Simulation summary

(100)-oriented Co2Pd surface [Immm], 5.2 Å film / vdW-DF / electron work function 4.2 eV
(111)-oriented γ-nickel surface, 8.0 Å film / GGA-PBEsol / electron work function 5.2 eV [measured: work function 5.4 eV (single crystal, (111) face, photoemission)]
(110)-oriented B2 VMn surface, 6.1 Å film / GGA-PBE (remark: doubtful) / electron work function 4.8 eV
(110)-oriented LiAg2Cd surface [Fm-3m], 9.1 Å film / r²SCAN / electron work function 4.0 eV
(001)-oriented eta-AuSn4 surface [Ccce], 13.0 Å film / r2SCAN+rVV10 / electron work function 4.3 eV
TaSnSe4 [P2/m], 2D slab, 1 layer / PBE+D3(BJ) / electron work function 5.3 eV
tellurium (Te) [Pm-3m], (001) slab, 9.6 Å film / DFT-LDA / electron work function 4.7 eV [measured: Te (P3121): work function 4.7 eV (polycrystal, preferred literature value)]
(100)-oriented GePb2 surface [I-4m2], 7.0 Å film / r²SCAN / electron work function 4.1 eV
rock-salt PbSe [Fm-3m], (110) surface, 6.6 Å film / RPBE / electron work function 4.2 eV
CoFe, (010) film, about 8 Å thick ({110} on the underlying cubic axes), with Ru for the outermost Fe / GGA-PBE / electron work function 4.9 eV
(110)-oriented Li2PdGa surface [F-43m], 12.8 Å film / GGA-PBE / electron work function 3.5 eV
(100)-oriented ordered MoAs0.5P0.5 surface [Pmn21], 5.0 Å film / GGA-PBE / electron work function 4.6 eV
TaSnTe2Se2, 2D slab / GGA-PBE (remark: doubtful) / electron work function 5.2 eV
ZrTiSi4 [Amm2], (010) surface, 3.6 Å film / GGA-PBEsol / electron work function 4.4 eV
RhSb3 [Im-3], (110) surface, 16.3 Å film / optB88-vdW / electron work function 4.6 eV
(100)-oriented Au3Bi surface [Pmmn], 11.6 Å film / PBE+D4 / electron work function 4.7 eV
rhodium dioxide (RhO2) [P42/mnm], (110) slab, 6.3 Å film / r²SCAN / electron work function 6.6 eV
GeSb2STe3 [R3m], 2D slab, 1 layer / LDA+SOC (remark: doubtful) / electron work function 4.7 eV
indium bismuthide (InBi) [P4/nmm], (100) slab, 9.8 Å film / DFT-LDA / electron work function 4.1 eV
(110)-oriented B2 MgPd surface, 9.0 Å film / GGA-PBE / electron work function 4.1 eV
Al3As2Sb [Imm2], (010) surface, 6.3 Å film / PW91 / electron work function 4.9 eV
(110)-oriented Zr2TiN3 surface [I4/mmm], 9.0 Å film / r²SCAN / electron work function 2.1 eV
HfTaC2 [P4/mmm], (110) surface, 6.8 Å film / GGA-PBE / electron work function 3.3 eV
Y2C2IBr, Se-on-Br substitution (Se(Br)) in a sheet, 1 in 4 / r²SCAN (remark: doubtful) / electron work function 4.1 eV
lithium (Li), slab cut parallel to the (11-20) plane, about 8 Å thick, with Ag for the outermost Li / r²SCAN / electron work function 4.0 eV
ordered HfTe0.5Se1.5 [P-3m1], 2D slab, 2 layers / GGA-PBEsol / electron work function 5.0 eV
titanium disulfide (TiS2) [P-3m1], 2D slab, 1 layer / RPBE / electron work function 5.6 eV
(110)-oriented Pd2Ni3 surface [I4/mmm], 3.8 Å film / GGA-PBE / electron work function 5.0 eV
(100)-oriented Cu3Al4 surface [C2/m], 17.4 Å film / GGA-PBE / electron work function 4.3 eV
cuprostibite (dicopper antimonide), (001) slab, 18.4 Å film / r2SCAN+SOC / electron work function 4.5 eV
(001)-oriented CoAl6 surface [C2/m], 19.0 Å film / optB88-vdW / electron work function 4.2 eV
(010)-oriented Fe3Co2Ni surface [Cmmm], 17.5 Å film / r2SCAN+rVV10 / electron work function 4.8 eV